| crystal | symmetry | functional | result |
|---|---|---|---|
| RbNb3O2N4 | C2/c | r²SCAN+rVV10 | decomposition energy ΔEd (compound minus competing phases) 28 meV atom⁻¹ |
| LiCdI3 | P-3m1 | r²SCAN+rVV10 | decomposition energy ΔEd (compound minus competing phases) 60 meV atom⁻¹ |
| Li6YScO6 | R3 | DFT-r2SCAN | decomposition energy ΔEd (compound minus competing phases) 58 meV atom⁻¹ |
| Si4BiAs5 | P-3m1 | r²SCAN+rVV10 | decomposition energy ΔEd (compound minus competing phases) 59 meV atom⁻¹ |
| Ba2LuNbO6 | I4/m | DFT-HSE06 | decomposition energy ΔEd (compound minus competing phases) -59 meV atom⁻¹ |
| TlSr2PoO6 | P21/c | DFT-r2SCAN | decomposition energy ΔEd (compound minus competing phases) 11 meV atom⁻¹; electronic DOS g(EF) 0.15 per eV per atom |
| MnO(OH) | Pmn21 | r²SCAN+rVV10 | decomposition energy ΔEd (compound minus competing phases) -24 meV atom⁻¹ |
| CaAu2(CN)4 | C2/m | DFT-r2SCAN | decomposition energy ΔEd (compound minus competing phases) 280 meV atom⁻¹ |